Computed values

Task: estimate the DD-PBE0 on HSE06 geometries result for a pair made of substitutional Ge on the Si site and substitutional B on the C site in 4H-CSi (4H, Q = +1, S = 1, h-site Si plus cubic (k) C site, pseudo-C1) (remark: the ground state is unsure).
Answer: integrated spin density summed over all B sites 0.50 electrons, integrated spin density summed over all C sites 1.17 electrons, integrated spin density summed over all Ge sites 0.08 electrons and integrated spin density summed over all Si sites 0.25 electrons

Task: estimate the RPBE on rescaled r²SCAN geometries result for the Cu-F complex (substitutional Cu and off-center substitutional F on two Ru sites) in ruthenium (Ru) (No. 194) (supercell of 96 sites, pair distance 2.19 Å, ideal sites 2.71 Å apart, 3 shared host neighbours, F with 3 neighbouring Ru) (remark: the same calculation in r2SCAN missed its lab check on indium's pairs in Cu and Ag; may include binding to the vacancy beside F).
Answer: binding energy Eb (positive values indicate an attractive interaction) 0.365 eV

Q: What does DFT-PBEsol give for the band of the O-H stretch of hydrogen-bonded OH bonded to Ga and In (one mode per cell) at the reacting site after the step O-MoO2Cl* + H2O → O-MoO2(OH)* + HCl (earlier: MoO2Cl2 binds at O-H and loses Cl as HCl) on a-InGaZnO₄ (6.9 OH/nm²) (1.2 nm² supercell) (remark: such values missed their lab check in r2SCAN+rVV10; one small patch, and a learned potential made the glass; the product may have lower forms)?
A: The band position (harmonic approximation) is 3404 1/cm.

Task: estimate the transition-state theory with Eckart tunneling on PW6B95-D3(BJ)//ωB97X-D3(BJ) result for the protolytic elimination of HF from WClF₅ + HCl to form WCl₂F₄ in the gas phase (remark: the same calculation in ωB97M-V missed its lab check on rates).
Answer: log₁₀[k∞(100 °C)/(cm³ molec⁻¹ s⁻¹)] -27.8, log₁₀[k∞(200 °C)/(cm³ molec⁻¹ s⁻¹)] -24.7, log₁₀[k∞(300 °C)/(cm³ molec⁻¹ s⁻¹)] -22.6 and log₁₀[k∞(400 °C)/(cm³ molec⁻¹ s⁻¹)] -21.2